First-principles data

At the r²SCAN level, the (11-20) surface of SrRuGe3 in P63/mmc (9.2 Å film) shows a WF of 4.1 eV.
At the vdW-DF-C09 level, the (001) surface plane of Ti2Rh in I4/mmm (14.5 Å thick layer) shows a WF of 3.4 eV.
According to r2SCAN+rVV10, the (010) surface of Zr8N2O in C2/m (7.6 Å film) has a WF of 3.1 eV.
At the r2SCAN+SOC level, the (11-20) surface of Ti2InN in R3m (6.1 Å film) shows a WF of 3.5 eV.
According to GGA-PBEsol, the (11-20) surface plane of PtSeTe in P3m1 (7.9 Å thick layer) has a WF of 5.1 eV.
According to DFT-LDA, the (11-20) surface plane of MgScCu2Ga2 in P-3m1 (10.6 Å thick layer) has a WF of 4.4 eV.
At the GGA-PBEsol level, the (110) surface plane of V2RhPd2 in I4/mmm (7.6 Å thick layer) shows a WF of 4.7 eV.
At the DFT-LDA level, the (110) surface plane of Zr2Co3Si4 in Cmce (4.8 Å thick layer) shows a WF of 4.7 eV.
According to DFT-LDA, the (110) surface of HfZrGa2 in I41md (4.1 Å film) (remark: doubtful) has a WF of 4.7 eV.
According to WC, the (110) surface plane of L21 CrCo2Ge (6.0 Å thick layer) has a WF of 4.5 eV.
According to HSE, the (110) surface plane of FeCo4Ga5 in P4/mmm (8.0 Å thick layer) (remark: doubtful) has a WF of 4.3 eV.
According to HSE, the (001) surface of HfTaGe in P4/nmm (22.2 Å film) has a WF of 2.8 eV.